Simulation summary

At the DD-RSH-CAM level, SrB2PtO6 in R-3 shows a calculated maximum gap around the Fermi energy of 5.785 eV and a calculated HOMO-LUMO gap of 5.785 eV.
According to DD-PBE0, K at the Rb position in RbCuO in I4/mmm (1-in-12 replacement) has a calculated maximum gap around the Fermi energy of 3.765 eV and a calculated HOMO-LUMO gap of 3.765 eV.
At the HSE06 level, K on the Ca site (KCa) in cubic calcium metasilicate perovskite in Pm-3m (1 out of 7) shows a calculated maximum gap around the Fermi energy of 5.560 eV and a calculated HOMO-LUMO gap of 0.000 eV.
At the M06 level, orthorhombic CaGe2O5 shows a calculated maximum gap around the Fermi energy of 5.617 eV and a calculated HOMO-LUMO gap of 5.617 eV.
At the HSE06 level, a neutral Cu interstitial defect (Cu_i) in Si15C in Cmm2 (32-atom host supercell) shows a calculated maximum gap around the Fermi energy of 0.398 eV and a calculated HOMO-LUMO gap of 0.000 eV.
According to DD-r2SCANH, Hg on the Au site (HgAu) in Ba2AuInO4 in P4/mmm (1 out of 4) (remark: doubtful) has a calculated maximum gap around the Fermi energy of 1.470 eV.
According to HSE06, Ge2Bi2Te5 in R3m has a calculated maximum gap around the Fermi energy of 0.421 eV and a calculated HOMO-LUMO gap of 0.421 eV.
At the PBE0 level, Li on the Na site (LiNa) (site 1 of 2) in KNa2LaCl6 in R3 (1 out of 6) shows a calculated maximum gap around the Fermi energy of 7.512 eV and a calculated HOMO-LUMO gap of 7.512 eV.
At the HSE06 level, ScInO3 in R-3 shows a calculated maximum gap around the Fermi energy of 4.510 eV and a calculated HOMO-LUMO gap of 4.510 eV.
According to AM05, HgGaAlTe4 in I-4 has a calculated maximum gap around the Fermi energy of 1.082 eV and a calculated HOMO-LUMO gap of 1.082 eV.
According to HSE06, the neutral O vacancy (VO) (4-fold site) in Cu2MoO5 in C2/m (32-atom host supercell) (remark: doubtful) has a calculated maximum gap around the Fermi energy of 0.751 eV.
According to HSE06, Br on the S site (BrS) (6-fold site) in La3NOS2 in C2/m (1 out of 8) has a calculated maximum gap around the Fermi energy of 2.699 eV and a calculated HOMO-LUMO gap of 0.000 eV.